Computed values

Formula  Symmetry  Case  Method  Remark  Result
OsGa  Pm-3m, cubic  -  r²SCAN+rVV10  -  N(E) within ~0.2 eV of EF 0.687 states/eV per atom; mean Fermi velocity ⟨vF⟩ 6.562 10⁵ m/s
ScLa2  I4/mmm, tetragonal  -  GGA-PBEsol  -  N(E) within ~0.2 eV of EF 1.760 states/eV per atom; polarization-averaged intraband plasma energy 3.876 eV; intraband plasma frequency ωp (E ∥ ab) 4.114 eV; intraband plasma energy for polarisation parallel to the c axis 3.348 eV; orientation-averaged ρλ product 11.08 10⁻¹⁶ Ω m²; ρ0λ within the basal plane 10.04 10⁻¹⁶ Ω m²
Ti2Ag  I4/mmm, tetragonal  -  GGA-PBEsol  -  N(E) within ~0.2 eV of EF 0.720 states/eV per atom; mean Fermi velocity ⟨vF⟩ 3.319 10⁵ m/s
AuCuAl  P3m1, trigonal  -  HSE06  -  N(E) within ~0.2 eV of EF 0.205 states/eV per atom; mean Fermi velocity ⟨vF⟩ 11.98 10⁵ m/s
MoPt3  I4/mmm, tetragonal  -  SCAN+rVV10  -  N(E) within ~0.2 eV of EF 0.677 states/eV per atom; mean Fermi velocity ⟨vF⟩ 4.836 10⁵ m/s
Hf3ZrC2S2  P3m1, trigonal  -  WC  -  N(E) within ~0.2 eV of EF 0.194 states/eV per atom
Ta3Zr5  P4/mmm, tetragonal  in the Ta3Nb5 lattice  HSE06  doubtful: the k-mesh, or the interpolation on it, may be too coarse  N(E) within ~0.2 eV of EF 1.240 states/eV per atom
SrAu2GaSn  I-4m2, tetragonal  -  r²SCAN  -  N(E) within ~0.2 eV of EF 0.411 states/eV per atom; polarization-averaged intraband plasma energy 5.849 eV; intraband plasma frequency ωp (E ∥ ab) 6.344 eV; intraband plasma energy for polarisation parallel to the c axis 4.707 eV; orientation-averaged ρλ product 13.03 10⁻¹⁶ Ω m²; ρ0λ within the basal plane 10.86 10⁻¹⁶ Ω m²
Ba2Mn2FeCoP4  C222  at 3 GPa  r²SCAN  -  N(E) within ~0.2 eV of EF 0.655 states/eV per atom
In4GaAsSb4  R3m  -  BEEF-vdW  -  N(E) within ~0.2 eV of EF 0.043 states/eV per atom
ordered In1.5Ga0.5Te3  R3, rhombohedral  -  r²SCAN  -  N(E) within ~0.2 eV of EF 0.139 states/eV per atom
MoVS4  P2/m, monoclinic  -  rVV10  -  N(E) within ~0.2 eV of EF 0.611 states/eV per atom
Pt3SSe2Te3  P3m1, trigonal  +1% strain applied along the [1-100] axis  MS1  -  N(E) within ~0.2 eV of EF 0.301 states/eV per atom
Hf2Te  I4/mmm, tetragonal  -  GGA-PBEsol  -  N(E) within ~0.2 eV of EF 0.719 states/eV per atom; mean Fermi velocity ⟨vF⟩ 4.807 10⁵ m/s; polarization-averaged intraband plasma energy 4.819 eV; intraband plasma frequency ωp (E ∥ ab) 4.649 eV; intraband plasma energy for polarisation parallel to the c axis 5.142 eV; orientation-averaged ρλ product 11.73 10⁻¹⁶ Ω m²
Ti2TaSn  Ama2, orthorhombic  -  r²SCAN+SOC  -  N(E) within ~0.2 eV of EF 1.360 states/eV per atom
TaCu2Al  P4/mmm, tetragonal  -  r²SCAN  -  N(E) within ~0.2 eV of EF 0.443 states/eV per atom; mean Fermi velocity ⟨vF⟩ 6.451 10⁵ m/s; arithmetic mean of the Voigt and Reuss shear moduli 75.15 GPa; VRH-averaged elastic modulus E 196.3 GPa; elastic constant C11 231.9 GPa; elastic constant C12 142.8 GPa
PdNiSn2  P4/mmm  -  HISS  -  N(E) within ~0.2 eV of EF 0.360 states/eV per atom; mean Fermi velocity ⟨vF⟩ 8.053 10⁵ m/s
CsCl-type RhIn  Pm-3m, cubic  (110) in-plane biaxial strain of -0.8%  HISS  -  N(E) within ~0.2 eV of EF 0.390 states/eV per atom; mean Fermi velocity ⟨vF⟩ 5.470 10⁵ m/s; energy relative to the unstrained structure 2.058 meV atom⁻¹; average in-plane normal stress (+ tensile, − compressive) -2.460 GPa
V  Im-3m  started as bcc  N12-SX  -  N(E) within ~0.2 eV of EF 1.184 states/eV per atom; mean Fermi velocity ⟨vF⟩ 6.092 10⁵ m/s
HgZn8  I4/mmm, tetragonal  -  GGA-PBEsol  -  N(E) within ~0.2 eV of EF 0.318 states/eV per atom
CoNiIn2  P4/mmm, tetragonal  -  r²SCAN  -  N(E) within ~0.2 eV of EF 0.426 states/eV per atom; mean Fermi velocity ⟨vF⟩ 6.214 10⁵ m/s; spin polarization ratio near the Fermi energy -21.79 %; largest atomic spin magnetic moment 1.232 μB
MgPt2In  I4/mmm, tetragonal  -  GGA-PBEsol  -  N(E) within ~0.2 eV of EF 0.234 states/eV per atom; mean Fermi velocity ⟨vF⟩ 10.42 10⁵ m/s; arithmetic mean of the Voigt and Reuss shear moduli 62.67 GPa; VRH-averaged elastic modulus E 166.0 GPa; elastic constant C11 219.1 GPa; elastic constant C12 111.9 GPa
InAl2NAs2  Cm, monoclinic  at 8 GPa  GGA-PBEsol  -  N(E) within ~0.2 eV of EF 0.106 states/eV per atom
BaZn4Si3  P4/mmm, tetragonal  -  r²SCAN  -  N(E) within ~0.2 eV of EF 0.209 states/eV per atom